DFT results

- bare TiN(100) against amorphous SiO2 terminated by 4.1 OH per nm², initial uptake of tricarbonyl(trimethylenemethane)ruthenium after the inhibitor 1,2,4-triazole (100 Pa; a full layer wherever it stays), at 10 Pa precursor: transition-state theory on rev-vdW-DF2//r2SCAN+rVV10 (no better than guessing on published processes) (remark: this method missed its lab check on sticking probabilities; first steps on ideal surfaces, not a film's selectivity; one patch of a glass that a learned potential made; the reference surface relaxed to a lower form; the slab has a lower form; this approach missed its lab check on selectivity; uptake on TiN(100) may be too low) log10 of the uptake rate on TiN(100) over that on SiO2 (150 °C) -6.2